Crystal	Symmetry	System	Method	Remark	Result
Pd3Te8	R-3	-	rev-vdW-DF2	-	N(E) within ~0.4 eV of E_F 0.531 states/eV per atom
Mg₃Cd₃SeSTe₄	#8	-	GGA-PBEsol	-	hole effective mass (harmonic mean over directions) 0.287 m₀
Sn₄GeTe₅	#12	point defect Liᵢ (q = 0), calculated in a cell of 30 atoms	r²SCAN	-	largest displacement of a host atom 0.288 Å
LaIrGa3	I4mm	(100) surface, 6.4 Å film	SCAN+rVV10	doubtful: it includes the strain energy of another functional's geometry	surface energy γ 1.46 J m⁻²
Nb₆WPt	#139	point defect Nb_{Pt} (q = 0), 32-atom cell, chemical potentials of the pure elements	HSE06	doubtful: it includes the strain energy of another functional's geometry	formation energy 0.88 eV
Fr₅Br₂I₃	#12	-	HSE12	-	calculated bandgap energy 4.78 eV
MgCd4O5	I-4	-	LDA	-	calculated occupied-unoccupied gap 0.177 eV
Ge6Sn3SiC6	Pm	-	GGA-PBEsol	-	calculated bandgap energy 0.00 eV
Rb₄AuI₂Cl	#10	point defect S_{Cl}, 1 out of 4	r²SCAN	-	calculated largest E_g near the Fermi energy 2.668 eV; calculated occupied-unoccupied gap 0.989 eV
YAsO	#44	(100) surface plane, 3.9 Å thick	SevenNet-l3i5 (machine-learned potential)	doubtful	surface energy γ 0.67 J m⁻²
K₂H₆CoP₂O₈	#12	point defect S_{O} (2-fold site), 1 out of 16	r²SCAN	-	net spin magnetisation per cell 6 μ_B; highest spin magnetic moment among all atomic sites 2.674 μ_B
Cu₂ZnBr₄	#121	(101) surface plane, 14.9 Å thick	r²SCAN	-	surface energy γ 0.12 J m⁻²
Y₃LuS₃O₄	#38	-	SCAN	doubtful: it includes the strain energy of another functional's geometry	energy relative to the composition-weighted average of Y₄S₃O₄ and Lu₄S₃O₄ in their Amm2 forms -3.409 meV per atom
Mo₅WFe₂S₈	#1	-	r²SCAN	-	heat of formation -0.69 eV atom⁻¹
tetragonal LaIrSiN	P4/nmm	Bi-on-Ir substitution, 1 of 8 replaced	r2SCAN+rVV10	-	N(E) within ~0.4 eV of E_F 0.331 states/eV per atom
CaAgZnSi₂	#119	point defect Mg_{Ag}, 1 out of 5	r²SCAN	-	N(E) within ~0.4 eV of E_F 0.174 states/eV per atom